Calculated properties

compound & space group & system & method & remark & result \\
\hline
GeH$_2$(OH)-GeH$_3$ as a germanium cluster model, Ge-Ge bond oxidized by H$_2$O$_2$(aq) with NH$_3$(aq) & - & concerted oxidation pathway, 3 extra explicit waters, 1 mol L⁻¹ pre-associated etchant & ωB97M-V/C-PCM//B3LYP-D4 & this method missed its lab check; ωB97M-V's barriers for Ge and SiGe are far above those from measured etch rates & free energy of activation ΔG$_{act}$ (25 °C, max. rise from reactants or any prior minimum) 109.0 kJ/mol; log10 of the per-bond transition state theory rate in s⁻¹ at 25 °C with 1 M preformed etchant complex -6.3 \\
Ti–O bond cleavage in TiF$_3$-OTi(OH)$_3$ (a cluster model of TiO$_2$) by F⁻ in aqueous solution & - & 3 extra explicit H2O, [etchant] = 1 M, incoming ligand coordinates to the metal first & r²SCAN-D4/SMD//B3LYP-D4 & this method missed its lab check; includes the metal's uptake of water; the metal may hold too few waters; forms with a further bridge, which can be much lower, were left out & G(product complex) − G(separated reactants) at 25 °C -51.3 kJ/mol \\
amorphous In-Ga oxide (In:Ga = 2:1) & - & In atom (bonded to 5 O; to 6 O without the defect; 3.73 Å from the defect) at an O vacancy (charge +2; the missing O was bonded to 2 In and 1 Ga; nearest metals Ga at 2.0 Å, In at 2.3 Å, In at 2.6 Å, Ga at 2.9 Å and Ga at 3.7 Å) & r2SCAN & not checked against measurements; a learned potential made the glass; without the cell's charged background, about 0.2 eV higher per unit of positive charge; with the core hole its sign may differ & In 1s binding energy shift in the initial-state approximation, relative to the In mean in the pristine film 0.40 eV; initial-state In 1s core-level binding energy shift relative to the same atom in the defect-free structure 0.34 eV \\
WF$_6$* → WF$_5$* + F* on Si-terminated tetragonal WSi$_2$(112) with 14.5 F/nm² preadsorbed & - & A = 1.24 nm² & harmonic transition-state theory on r²SCAN+rVV10//rev-vdW-DF2 & the same calculation in rev-vdW-DF2 missed its lab check on clean surfaces' barriers; the barrier may be too high, as the path starts above the reactants' lowest state; the surface itself rearranges; counts from the reactant's rearranged layer; the top may be too high, as its layer is in a higher form than the reactant's; may include a further rebuilding of the surface; no saddle, and the path may rise further; may be too fast, as any rise to the separated fragments isn't counted & log10 of the probability of reaction per impinging gas molecule at 300 °C, provided the layer does not block it -9.8 \\
[Ru(C$_{10}$H$_{13}$N$_2$O$_8$)(H$_2$O)]⁰(aq) & - & octahedral, doublet, ligand bound by 2 amine N and 3 carboxyl O, protonated at carboxyl O; ligand, in any protonation state: ethylenediaminetetraacetate & B3LYP-D4/C-PCM with no outer waters & - & O–H bond length for the most positively charged H 0.978 Å; vibrational ZPE 731.5 kJ/mol; coordination number of ruthenium 6 \\
bare Cu(111) slab & - & C atom (bonded to N and 3 C; one of 2 alike) of intact adsorbed W(NtBu)2(NMe2)2, adsorbate coverage of 0.67 per nm² & r²SCAN on r²SCAN+rVV10 geometries & - & ground-state q$_{Bader}$(C) 0.41 e; Bader charge on C in the core-hole state, including the charge of the hole -0.67 e; screening electrons gained by the adsorbate with the core hole (Bader count, which overstates charge transfer) 0.53; initial-state ΔBE(C 1s) range across like atoms (max − min) 0.25 eV \\
gaseous isopropanol (iPrOH) & - & C atom (bonded to 3 H and C; one of 2 alike), free molecule & all-electron r²SCAN ΔSCF on r²SCAN+rVV10 geometries & - & E$_B$(C 1s) − E$_B$(C 1s of C bonded to 4 H in gas-phase CH$_4$) -0.29 eV \\
SiO$_2$-covered Si(111) & - & Si atom (bonded to 3 O at 1.61 to 1.63 Å and 1 Si at 2.48 Å; 1.2 Å from the defect's centre; 2.1 Å into the amorphous SiO2 from the interface) at an O vacancy (charge 0; 1.0 Å into the amorphous SiO2 from the interface) in a stack & HSE06 & one small model of the interface & ground-state intrinsic atomic orbital (IAO) charge on the silicon atom 1.50 e \\
TiN & Fm-3m & cleavage through a sheet of Nb on Ti sites in the (100) plane, 2.79 Nb per nm² or 1 per 4 primitive cells of the plane, neutral cell, cut between atomic planes 2.12 Å apart, with Ti and N outermost on both sides, with Nb in the crystal before cleaving & r2SCAN & - & Bader charge on Nb 1.84 e; shortest Nb-N interatomic distance 2.167 Å; out-of-plane expansion at the sheet 0.07 Å \\
β-Si3N4(0001) with 6.0 NH2 and 6.0 NH per nm² & - & reaction Al-N-H* + AlMe3 → Al-N-AlMe2* + CH4 (next cycle's ligand exchange; following N-H* + AlMe3 → N-AlMe2* + CH4 and then N-AlMe2* + NH3 → N-AlMe(NH2)* + CH4 and then N-AlMe(NH2)* + NH3 → N-Al(NH2)2* + CH4; the grafted Al is bonded to one N and two NH2 of the surface), 1.50 nm² cell & RPBE//r²SCAN+rVV10 & not checked against measurements & pre-reaction adsorption energy (negative = energetically favorable) -0.85 eV \\
gaseous In(allyl)3 & - & name: tris(allyl)indium & G0W0@ωB97X-D3(BJ)//ωB97X-D3(BJ) & not checked against measurements & binding energy of occupied level 8 counted down from the HOMO, degenerate levels counted once 15.7 eV; binding energy of occupied level 9 counted down from the HOMO, degenerate levels counted once 18.2 eV; binding energy of occupied level 10 counted down from the HOMO, degenerate levels counted once 21.3 eV; binding energy of occupied level 11 counted down from the HOMO, degenerate levels counted once 23.7 eV; binding energy of occupied level 12 counted down from the HOMO, degenerate levels counted once 23.8 eV; binding energy of occupied level 13 counted down from the HOMO, degenerate levels counted once 24.7 eV \\
boron nitride & F$\bar{4}$3m & C–C complex ($\mathrm{C_{N}}$–$\mathrm{C_{N}}$), charge +1, spin 1/2, about C2v symmetry, nucleus: N with 4 B at 1.51 to 1.59 Å, 2.74 Å from the atom with the most spin, mean of 4 alike & r²SCAN on HSE06 geometries & in a test radical the isotropic part was over 25% off the all-electron value & ¹⁴N isotropic hyperfine coupling constant 1.73 MHz; axial part b of the ¹⁴N hyperfine interaction (A∥ = a$_{iso}$ + 2b) 1.22 MHz \\
nitrogen on the oxygen site near the interface of a-Al$_2$O$_3$ on a-InGa$_3$Zn$_2$O$_8$ & - & site in the amorphous InGa$_3$Zn$_2$O$_8$ film, 1.1 Å off interface 1, bonds to 2 gallium and 1 indium & HSE06 & one site in one model; includes a wider rearrangement of the stack; not converged with the cell's size; this method missed its lab check & effective correlation energy U_eff at charge state +2 0.44 eV; effective correlation energy U_eff at charge state +1 -0.01 eV; effective correlation energy U_eff at charge state 0 -0.81 eV \\
perovskite-phase SrTiO$_3$ with Bi occupying 1 of the Sr sites and Sc occupying 1 of the Ti sites in 8 formula units & - & one quasi-random cell, stress-free, space group R3 & PBEsol & not checked against measurements & lowest non-acoustic phonon frequency at the gamma point (40-atom cell, LO-TO splitting omitted) 51 1/cm; highest Γ-point optical phonon frequency (40-atom cell, without LO-TO splitting) 802 1/cm \\
ferroelectric orthorhombic hafnium oxide & - & F–Y complex ($\mathrm{F_{O}}$–$\mathrm{Y_{Hf}}$), ground-state structure at each charge state q & HSE06 & not checked against measurements & formation energy change ΔE$_{form}$ of the defect in charge state 0 for a -1.5% hydrostatic change in cell volume 140 meV; formation energy change ΔE$_{form}$ of the defect in charge state 0 for a +1.5% hydrostatic change in cell volume -136 meV; change in defect formation energy at -2% biaxial strain in the (001) plane for charge state 0 234 meV; change in defect formation energy at +2% biaxial strain in the (001) plane for charge state 0 -220 meV; formation energy change ΔE$_{form}$ of the defect in charge state 0 (uniaxial stress ∥ [100], -1% strain) 38 meV; formation energy change ΔE$_{form}$ of the defect in charge state 0 (uniaxial stress ∥ [100], +1% strain) -36 meV \\
an O vacancy with added H near the interface of Al2O3 on In-terminated InP(001) & - & 0.1 Å into the amorphous Al2O3 from interface 1, the upper cation-terminated (001) face of InP against Al2O3 & HSE06 & one site in one model; this method missed its lab check & isotropic In-115 hyperfine coupling constant of the atom with the largest spin density, charge state 0 5922.8 MHz \\
α-Al$_2$O$_3$(0001) with mixed termination after chlorination, 5.1 terminal Cl and 5.1 bridging OH per square nanometre & - & N atom (in C9H24HfN3; bonded to 2 C and Hf) of the adsorbed product of the step O-H* + Hf(NEtMe)4 → O-Hf(NEtMe)3* + HNEtMe, adsorbate coverage of 0.73 per nm² & PBEsol ΔSCF on r²SCAN+rVV10 geometries & not checked against measurements; the product may have lower forms & N 1s CLS (reference: N bound to 2 C and 1 Hf in gas-phase TEMAHf) 1.96 eV \\
pre-reactive complex for the protonolysis reaction Al(C$_2$H$_5$)$_2$(CH$_3$O) + CH$_3$OH → Al(C$_2$H$_5$)(CH$_3$O)$_2$ + C$_2$H$_6$ in the gas phase & - & 2S+1 = 1 & PBE0-D3(BJ)//ωB97X-D3(BJ) & not checked against measurements & enthalpy relative to the separated reactants at 298 K -81.3 kJ/mol \\
initially bare Au(111), after adsorbing 4.6 O per nm² & - & reaction H2O(g) → O(surface) + H2(g), 0.87 nm² cell & RPBE//r²SCAN+rVV10 & r2SCAN+rVV10 missed its lab check; a rebuilt layer, which a real surface needn't reach & integral reaction energy at this coverage, averaged from zero coverage 2.73 eV \\
Ga$_7$AlAs$_8$ & F$\bar{4}$3m & Pb dopant on a Ga site, ordered alloy, Wyckoff position 4a, coordinated by 4 As at an average distance of 2.46 Å & DD-RSH-CAM & spin-orbit coupling matters here, and is left out; a charge may not be stable; this method missed its lab check & donor level (+1/0) above E$_v$ 1.48 eV; donor level (+1/0) below E$_c$ 0.23 eV; acceptor level (0/-1) above E$_v$ 1.70 eV; acceptor level (0/-1) below E$_c$ 0.01 eV \\
zirconium & P6$_3$/mmc & Pt_Zr at the (0001) I2 stacking fault & r2SCAN & - & nearest-neighbor distance of Pt on the site nearest the fault plane 2.967 Å; d$_{NN}$(Pt) far from the fault 3.058 Å; relaxation volume far from the fault -13.5 Å³ \\
titanium monosilicide & Pnma & vanadium diffusing by the vacancy mechanism, substituting for Ti, with an Ti vacancy partner, cell setting b < c < a, rich conditions bounded by the elemental phases or by spontaneous vacancy formation, other compounds neglected & RPBE on r²SCAN geometries & the same calculation in r2SCAN missed its lab check; diffusion in real samples may be far faster & Q with thermal equilibrium vacancies (Ti-rich limit) 6.14 eV; Q with thermal equilibrium vacancies (Si-rich limit) 4.66 eV \\
bare GaN(10-10) & - & ordered monolayer of the sulfonic acid C6H6O3S (R-SO3H → RSO3* + H*, R = phenyl, H* on a surface anion), 3.04 molecules per nm², 1 per cell & rev-vdW-DF2 & this kind of calculation missed its lab check & height of the monolayer's topmost atom above that of the uncoated surface, excluding hydrogen atoms 5.9 Å \\
the gas-phase dissociative ionization e⁻ + Nb(O)HEt2 → Nb(O)HEt⁺ + C2H5 + 2 e⁻ & - & - & B2GP-PLYP-D3(BJ)//ωB97X-D3(BJ) & not checked against measurements & thermodynamic threshold energy at 0 K 9.89 eV \\
a-InGaZnO$_4$ surface at a coverage of 6.9 OH/nm² & - & band of the rock of SiH2 bonded to two O (mixed with the skeletal bend at SiH2 bonded to two O; one mode per cell) at the reacting site after the step O-H* + O-SiH2(NEt2)* → (O)2SiH2* + HNEt2 (earlier: SiH2(NEt2)2 binds at O-H and loses NEt2 as HNEt2), simulation cell of 1.2 nm² & rev-vdW-DF2 & not checked against measurements; one small patch, and a learned potential made the glass; the product may have lower forms & infrared intensity I$_⊥$ (per cell, field perpendicular to the surface plane) 27 km/mol \\
clean rutile SnO$_2$(110) slab & - & ordered monolayer of the phosphonic acid C11H25O4P (R-PO(OH)2 → RPO3H* + H*, R = 11-hydroxyundecyl, H* on a surface anion), areal density 3.11 nm⁻², 2-molecule supercell & rev-vdW-DF2 & this kind of calculation missed its lab check; sensitive to the slab's thickness; such tilts were far too large; a proton has passed between the heads, so the equation gives their average form & average inclination of the tails to the substrate normal 57 deg \\
bare, unpassivated (10$\bar{1}$0) AlN & - & Mo atom (bonded to 6 C) of intact adsorbed Mo(CO)6, adsorbate coverage of 1.08 per nm² & r²SCAN ΔSCF on r²SCAN+rVV10 geometries & not checked against measurements; a bond of the surface opens; less sure for a transition metal in a compound & Mo 3d5/2 chemical shift relative to Mo bonded to 6 C in gas-phase hexacarbonylmolybdenum(0) -2.55 eV; initial-state part of the Mo 3d5/2 shift (relative to Mo bonded to 6 C in gaseous hexacarbonylmolybdenum) -1.26 eV; final-state (screening) part of the Mo 3d5/2 shift (relative to Mo bonded to 6 C in gaseous hexacarbonylmolybdenum) -1.29 eV \\
MgAl2O4 spinel & Fd-3m & interstitial Ti & r2SCAN & - & nearest-neighbor Ti-O distance (charge state +4) 1.87 Å; nearest-neighbor Ti-O distance (charge state +3) 2.02 Å; nearest-neighbor Ti-O distance (charge state +2) 2.11 Å; nearest-neighbor Ti-O distance (charge state +1) 2.08 Å; nearest-neighbor Ti-O distance (charge state 0) 1.88 Å \\
tungsten & Pm$\bar{3}$n & Y on a lattice site, most stable of the symmetry-inequivalent sites & PBEsol on r²SCAN geometries & not checked against measurements & solution energy of Y relative to bulk Y 2.32 eV \\
polar orthorhombic (Pca21) Hf0.25Zr0.75O2 with Y on 6.25% of the cation sites and compensating vacancies on 1.56% of the O sites & - & stress-free, one quasi-random Zr23Hf7Y2O63 cell, uniform polarization reversal through the tetragonal structure & PBEsol & the same calculation in r2SCAN+rVV10 missed its lab check; real films switch at far lower fields & homogeneous-switching coercive field from the path's steepest slope, forward 8.6 MV/cm; theoretical intrinsic coercivity from the steepest slope of the polarization-reversal path, backward 6.9 MV/cm \\
ruthenium aluminide & Pm$\bar{3}$m & Rh diffusing by the vacancy mechanism, substitutional on the Ru site, paired with V_Ru & RPBE on r²SCAN geometries & not checked against measurements & vacancy–solute binding energy, positive for attraction 0.05 eV \\
Ge4Se3S & P-1 & interstitial Li, an ordered alloy & r²SCAN+rVV10 & - & nearest-neighbor Li-S distance (charge state +1) 2.34 Å \\